r2SCANh run on Ca5Mg3Si4 (P-43m) (remark: doubtful: it includes the strain energy of another functional's geometry) finished: mixing enthalpy with respect to Fm-3m Mg2Si and Fm-3m Ca2Si = 6.618 meV/atom